Simulation summary

crystal & symmetry & case & method & remark & electron band mass [mₑ] \\
\hline
Li2BrI & Cm & - & DFT (LDA) & - & 0.36 \\
Sn₂NiF₆ & P-3 & - & DFT-PBEsol & - & 2.48 \\
CsK₂AsO₄ & I-42m & - & hybrid DFT (HSE06) & - & 0.43 \\
Pb₆STe₂Se₃ & C2/m & - & DFT-PBEsol & doubtful & 0.12 \\
BaPbHf₂O₆ & Fm-3m & - & DFT (r2SCAN) & - & 0.38 \\
Be₃ZnCd₂Se₃Te₃ & P31m & - & DFT-PBEsol & - & 0.14 \\
Hf₂TiSnS₈ & C2/m & two-dimensional structure, 2 monolayers & HISS & - & 0.37 \\
LiH₂N & C2/c & - & MVS & - & 0.56 \\
WMoSSe₃ & P2/m & two-dimensional structure, 2 monolayers & rVV10 & doubtful & 0.69 \\
H₂AlCl₅ & P1 & - & rev-vdW-DF2 & - & 0.49 \\
alpha-magnesium dichloride & - & two-dimensional structure, 1 monolayer & rSCAN & - & 0.40 \\
YBiNb₂O₈ & I-4 & - & SCAN+rVV10 & - & 1.53 \\